MACE-MPA-0 (machine-learned potential) gives YHfAu2Ge2 (P-3m1) a mean atomic volume of 20.1 Å³ per atom.
DFT (PBEsol) predicts that CsCl-type PdLi (Pm-3m) (remark: without LO-TO splitting) has a highest phonon wavenumber at q = 0 (without LO–TO splitting) of 394 1/cm.
optB88-vdW gives Si4GeC3 (P-43m) (+1.6% isotropic strain within the (001) plane) a calculated bandgap energy of 0.00 eV.
OFR2 gives NbRhZn (I4mm) a density of states N(E) averaged over approximately EF ± 0.2 eV of 0.675 states/eV per atom and a Fermi velocity averaged over the Fermi surface of 2.852 10⁵ m/s.